r²SCAN+rVV10 with HSE06 band edges run on bilayer with PtTeS on top of HfSSe finished: electron barrier from the lower sheet into the upper = -0.426 eV
r²SCAN+rVV10 with HSE06 band edges run on bilayer with ZrSSe on top of WSSe finished: electron barrier from the lower sheet into the upper = -1.57 eV
r²SCAN+rVV10 with HSE06 band edges run on bilayer with PtSTe on top of MoSSe finished: electron barrier from the lower sheet into the upper = -0.132 eV
r²SCAN+rVV10 with HSE06 band edges run on bilayer with PtSeTe on top of MoSSe finished: electron barrier from the lower sheet into the upper = -0.0955 eV
r²SCAN+rVV10 with HSE06 band edges run on phosphorene on MoTeS finished: electron barrier from the lower sheet into the upper = 0.871 eV
r²SCAN+rVV10 with HSE06 band edges run on bilayer with HfSeS on top of PtTeSe finished: electron barrier from the lower sheet into the upper = -0.192 eV
r²SCAN+rVV10 with HSE06 band edges run on bilayer with ZrSSe on top of PtSSe finished: electron barrier from the lower sheet into the upper = -0.989 eV
r²SCAN+rVV10 with HSE06 band edges run on ZrNCl on GeS finished: electron barrier from the lower sheet into the upper = -1.43 eV
r²SCAN+rVV10 with HSE06 band edges run on bilayer with In2Se3-oct on top of TeO2 finished: electron barrier from the lower sheet into the upper = -2.43 eV
r²SCAN+rVV10 with HSE06 band edges run on bilayer with MoS2 on top of WTeS finished: electron barrier from the lower sheet into the upper = 0.219 eV
r²SCAN+rVV10 with HSE06 band edges run on HfSSe on Mo0.5W0.5Te2 (remark: unreliable, as it has next to no gap) finished: electron barrier from the lower sheet into the upper = -1.06 eV
r²SCAN+rVV10 with HSE06 band edges run on bilayer with ZrSe2 on top of TeO2 finished: electron barrier from the lower sheet into the upper = -1.95 eV
r²SCAN+rVV10 with HSE06 band edges run on bilayer with ZrS3 on top of Bi2Te3 finished: electron barrier from the lower sheet into the upper = 0.418 eV
r²SCAN+rVV10 with HSE06 band edges run on bilayer with PtTeS on top of MoTeS finished: electron barrier from the lower sheet into the upper = -0.432 eV
r²SCAN+rVV10 with HSE06 band edges run on bilayer with InSe on top of CdPSe3 finished: electron barrier from the lower sheet into the upper = -0.203 eV
r²SCAN+rVV10 with HSE06 band edges run on bilayer with SiH on top of In2Se3-oct (remark: unreliable, as it has next to no gap) finished: electron barrier from the lower sheet into the upper = 2.57 eV